- a-SiO$_2$ with an OH site density of 4.1 sites/nm², bis(ethylbenzene)molybdenum adsorbed on a full inhibitor layer of acetic acid (bound by AcOH + OH* → C2H3O2* + H2O; 3.4 per nm²), less one molecule per cell,, A = 1.45 nm² per cell: transition-state theory on HSE06-D3(BJ)//r2SCAN+rVV10 (remark: not checked against measurements; a structure isn't fully relaxed; one patch of a glass that a learned potential made; the slab has a lower form; with estimated vibrations) log10 of the molecular desorption rate constant in s⁻¹ at 150 °C 11.2, log10 of the molecular desorption rate constant in s⁻¹ at 250 °C 12.6